First-principles data

Crystal  Symmetry  System  Method  Remark  Formation energy [eV per atom]
Ag$_{3}$Na$_{3}$NiO$_{6}$Zn$_{2}$  P31m, No. 157  -  vdW-DF2  doubtful: it includes the strain energy of another functional's geometry  -1.1
BOPV  P4/nmm, No. 129  -  DFT-r2SCAN  -  -0.7
Fe$_{5}$Sn  P$\bar{3}$m1, No. 164  -  WC  doubtful: it includes the strain energy of another functional's geometry  0.0
Fe$_{2}$Ni$_{7}$  P$\bar{6}$2m, No. 189  -  DFT-PBEsol  -  0.0
Y4AlSiNO8  P21/c  -  DFT (LDA)  doubtful: it includes the strain energy of another functional's geometry  -3.6
NiGa3  P42/mnm  -  PET-OMat-S (machine-learned potential)  -  -0.2
Al$_{5}$IrNi$_{3}$Ru  P$\bar{1}$, No. 2  P-1 order with 33% unlike pairs  DFT-PBEsol  -  -0.6
AlCaGaPd$_{5}$  Cmcm, No. 63  -  DFT-PBEsol  -  -0.7
Al$_{3}$As$_{5}$BIn  Cm, No. 8  -  DFT-r2SCAN  -  -0.4
Pd$_{2}$YZn  Pmma, No. 51  -  DFT-r2SCAN  -  -0.7
Al$_{4}$CuNi$_{2}$  C2/m, No. 12  -  MS-B86bl  doubtful: it includes the strain energy of another functional's geometry  -0.3
CO$_{2}$  C2/m, No. 12  -  SevenNet-0 (machine-learned potential)  -  -0.8